{"formula": "Ti7WC8", "sg": "P4_332, cubic", "xc": "DFT-r2SCAN", "mass density [g cm⁻³]": 6.31, "energy relative to the most stable decomposition products [meV/atom]": -3, "energy of cohesion [eV per atom]": 7.26, "density of states at the Fermi level [per eV per atom]": 0.24}
{"formula": "Rb2AcF5", "sg": "Cmcm, orthorhombic", "xc": "DFT-r2SCAN", "mass density [g cm⁻³]": 4.89, "energy relative to the most stable decomposition products [meV/atom]": 96, "energy of cohesion [eV per atom]": 4.83}
{"formula": "Ba2MgTe3", "sg": "Pnma", "xc": "r²SCAN+rVV10", "mass density [g cm⁻³]": 5.08, "energy relative to the most stable decomposition products [meV/atom]": -7, "energy of cohesion [eV per atom]": 4.06}
{"formula": "FrLiAl4Sb2Te4", "sg": "I-4m2, tetragonal", "xc": "r²SCAN+D4", "mass density [g cm⁻³]": 4.71, "energy relative to the most stable decomposition products [meV/atom]": 36}
{"formula": "Cs2Sn2O3", "sg": "R-3m, rhombohedral", "xc": "DFT-r2SCAN", "mass density [g cm⁻³]": 4.97, "energy relative to the most stable decomposition products [meV/atom]": 22, "energy of cohesion [eV per atom]": 3.88, "experiment": "Cs2Sn2O3 (orthorhombic, Pnma): density 4.84 g/cm³"}
{"formula": "LuO(OH)", "sg": "I4/m, tetragonal", "xc": "DFT-r2SCAN", "mass density [g cm⁻³]": 6.14, "energy relative to the most stable decomposition products [meV/atom]": 72, "energy of cohesion [eV per atom]": 5.85}
{"formula": "Zr10IrVO24", "sg": "P1", "xc": "r²SCAN+U", "mass density [g cm⁻³]": 6.12, "energy relative to the most stable decomposition products [meV/atom]": 71}
{"formula": "PdSc32Se32S15", "sg": "Cm, monoclinic", "xc": "r²SCANh", "mass density [g cm⁻³]": 4.08}
{"formula": "Ba2ScInTeSe4", "sg": "Cmc2_1, orthorhombic", "xc": "r²SCAN+rVV10", "mass density [g cm⁻³]": 5.43, "energy relative to the most stable decomposition products [meV/atom]": 43, "energy of cohesion [eV per atom]": 4.49}
{"formula": "Na2BiNbO6", "sg": "P21/c", "xc": "DFT-r2SCAN", "mass density [g cm⁻³]": 6.02, "energy of cohesion [eV per atom]": 4.77}
{"formula": "RbTa7Mo2N10", "sg": "Amm2, orthorhombic", "xc": "r²SCAN+rVV10", "mass density [g cm⁻³]": 10.94, "energy relative to the most stable decomposition products [meV/atom]": 52, "energy of cohesion [eV per atom]": 7.12, "density of states at the Fermi level [per eV per atom]": 0.11}
{"formula": "AgInGeS4", "sg": "I-4, tetragonal", "xc": "DFT-r2SCAN", "mass density [g cm⁻³]": 4.05, "energy relative to the most stable decomposition products [meV/atom]": -3, "energy of cohesion [eV per atom]": 3.50}
{"formula": "Hg2CdZnS4", "sg": "Cm, monoclinic", "xc": "DFT-r2SCAN", "mass density [g cm⁻³]": 6.10, "energy of cohesion [eV per atom]": 2.45}
{"formula": "TiSnF6", "sg": "P-43m, cubic", "xc": "DFT-r2SCAN", "mass density [g cm⁻³]": 2.90, "energy of cohesion [eV per atom]": 4.84}
{"formula": "Hf3NbC4", "sg": "P6_3/mmc, hexagonal", "xc": "DFT-PBEsol", "mass density [g cm⁻³]": 11.81, "energy relative to the most stable decomposition products [meV/atom]": 55, "density of states at the Fermi level [per eV per atom]": 0.21}
{"formula": "Sr5Bi2O2", "sg": "P4/mmm, tetragonal", "xc": "DFT-r2SCAN", "mass density [g cm⁻³]": 5.66, "energy of cohesion [eV per atom]": 4.07}
{"formula": "TiSbTe4", "sg": "Cm, monoclinic", "xc": "r²SCAN+D4", "mass density [g cm⁻³]": 6.34}
{"formula": "KAg23YNi7F48", "sg": "P-1, triclinic", "xc": "r²SCAN+U", "mass density [g cm⁻³]": 5.94}
{"formula": "Cs2Sr2Te3", "sg": "R-3m, rhombohedral", "xc": "vdW-DF-cx", "mass density [g cm⁻³]": 4.56, "energy relative to the most stable decomposition products [meV/atom]": 131}
{"formula": "Sc2Hf8Sn2N9", "sg": "P4/mmm, tetragonal", "xc": "DFT-r2SCAN", "mass density [g cm⁻³]": 10.80, "energy relative to the most stable decomposition products [meV/atom]": 69, "energy of cohesion [eV per atom]": 6.86, "density of states at the Fermi level [per eV per atom]": 0.28}
{"formula": "Be7Ge8SiP16", "sg": "P-4", "xc": "r²SCANh", "mass density [g cm⁻³]": 3.45}
{"formula": "Tl3BaCdTa3O14", "sg": "R-3m, rhombohedral", "xc": "DFT-PBEsol", "mass density [g cm⁻³]": 9.13, "energy relative to the most stable decomposition products [meV/atom]": 36}
{"formula": "Rb2AgSbO4", "sg": "P4/mmm, tetragonal", "xc": "DFT-r2SCAN", "mass density [g cm⁻³]": 5.80, "energy relative to the most stable decomposition products [meV/atom]": 99, "energy of cohesion [eV per atom]": 3.59}
{"formula": "Hf3B4N", "sg": "P6_3/mmc, hexagonal", "xc": "DFT-r2SCAN", "mass density [g cm⁻³]": 11.90, "energy relative to the most stable decomposition products [meV/atom]": 34, "energy of cohesion [eV per atom]": 7.33, "density of states at the Fermi level [per eV per atom]": 0.21}